Simulation summary

Within HSE06, Zn4Al3InN4O4 in P1 (remark: doubtful: it includes the strain energy of another functional's geometry) is found to have an energy relative to the composition-weighted average of ZnAlNO and ZnInNO in their Pca21 forms of 15.51 meV per atom.